DFT results

At the HSE06 level, the (100) surface of Cu2Bi2O2TeSe in P4mm (BiCuOSe termination above BiCuOTe, from the bulk band edges) shows an E_vac − E_VBM of 4.3 eV.
At the r²SCAN level, the (103) surface of Ta2La3N5Se2 in I4/mmm (a half-occupied layer of La termination above Se, from the bulk band edges) shows an E_vac − E_VBM of 4.7 eV.
According to HSE06, the (10-10) surface of NaTb(SO4)2·H2O in P3121 (O termination above 3 O, from the bulk band edges) (remark: 4f levels left out) has an E_vac − E_VBM of 8.9 eV.
According to r2SCAN+rVV10, the (331) surface of Cs2IrCl6 in Fm-3m (ending in 2 Cl over CsCl, from the bulk band edges) has an E_vac − E_VBM of 6.2 eV.
According to r²SCAN, the (100) surface of tetragonal zircon bismuth orthovanadate (O termination above BiVO2, from the bulk band edges) has an E_vac − E_VBM of 7.7 eV.
According to r²SCAN, the (110) surface of PdAg3F7 in Cm (F termination above Ag, F and F, from the bulk band edges) has an E_vac − E_VBM of 6.5 eV.
According to r²SCAN, the (10-14) surface of Sr2RhRuO6 in R-3 (ending in 2 O over Sr2RhRuO2, from the bulk band edges) has an E_vac − E_VBM of 5.3 eV.
At the r2SCAN+rVV10 level, the (110) surface of GaAgTeSe in Cc (Ag termination above Te and Ag, from the bulk band edges) shows an E_vac − E_VBM of 5.0 eV.
At the r2SCAN+rVV10 level, the (011) surface of KSb2Se4 in P-1 (ending in Se over Se and K, from the bulk band edges) shows an E_vac − E_VBM of 4.7 eV.
According to HSE06, the (010) surface of ordered Sr0.25Ca0.75Te in Cmmm (Ca2Te2 termination above SrCaTe2, from the bulk band edges) has an E_vac − E_VBM of 5.0 eV.
At the r²SCAN level, the (11-2) surface of CdCu2SiSe3S in Cm (Se termination above Si, from the bulk band edges) shows an E_vac − E_VBM of 5.2 eV.
At the HSE06 level, the (10-14) surface of KErTe2 in R-3m (ending in Te over KEr, from the bulk band edges) (remark: 4f levels left out) shows an E_vac − E_VBM of 4.8 eV.